crystal & space group & case & functional & result \\
\hline
TiTaNb & I4mm & - & r²SCAN & formation energy 0.07 eV atom⁻¹ \\
AuCu$_{2}$Mg$_{3}$Y$_{3}$ & P31m & neutral Au antisite on the Cu site, 27-atom simulation cell & r²SCAN & N(E) within ~0.4 eV of E$_{F}$ 0.794 states/eV per atom \\
MnFePt2Ni4 & Pmm2 & Au substituting for Pt (next to 4 Mn, 6 Ni and 2 Pt), 1 in 8 & r2SCAN+rVV10 & N(E) within ~0.4 eV of E$_{F}$ 0.492 states/eV per atom; spin polarisation in the vicinity of the Fermi level -38.68 %; total spin moment per cell 42.78 μB; highest spin moment of any atom 3.944 μB \\
ordered PtS$_{1.5}$Se$_{0.5}$ & P2$_{1}$/m & 2D slab, 2-layer & HSE06+D3 & E$_{vac}$ − E$_{CBM}$ 4.50 eV \\
Ni$_{5}$Pd & P$\bar{3}$m1 & - & r2SCAN+rVV10 & N(E) within ~0.2 eV of E$_{F}$ 1.251 states/eV per atom; spin polarisation in the vicinity of the Fermi level -75.28 %; highest spin moment of any atom 0.852 μB \\
NbTa$_{2}$W$_{3}$ & Cmmm & neutral W antisite on the Ta site (site 2 of 3), 36-atom simulation cell & HSE06 & N(E) within ~0.4 eV of E$_{F}$ 0.599 states/eV per atom \\
AsMnS$_{4}$ & - & substitutional Si on the As site in a sheet, on 1 of 6 sublattice sites & HISS & N(E) within ~0.4 eV of E$_{F}$ 0.164 states/eV per atom; spin polarisation in the vicinity of the Fermi level 22.16 %; total spin moment per cell 13.67 μB; highest spin moment of any atom 3.392 μB \\
CrNbP (10$\bar{1}$0) surface & P$\bar{6}$2m & slab thickness = 11.0 Å & PBEsol+DMFT & maximum PM-phase persistent d-shell moment 0.974 μB; maximum instantaneous local moment of a d shell 2.267 μB; quasi-particle mass in units of the bare band mass 1.451 \\
fluorite-type F$_{2}$Ra (110) surface & - & slab thickness = 9.0 Å & r2SCAN+D4+SOC & E$_{vac}$ − E$_{CBM}$ 0.58 eV \\
H$_{2}$Ra$_{2}$Te & I4/mmm & - & PET-MAD-S 1.6 (machine-learned potential) & mean atomic volume 30.8 A^3/atom \\
KHg2AlS4 & I222 & (100) surface, 12.8 Å film & PBEsol & calculated bandgap 1.94 eV \\
Cl$_{3}$TlZn & Cc & neutral Cl vacancy (site 3 of 3), 30-atom simulation cell & HSE06 & average outward relaxation of the first-neighbor shell around the defect -0.329 angstrom; largest host-atom relaxation distance 0.541 angstrom \\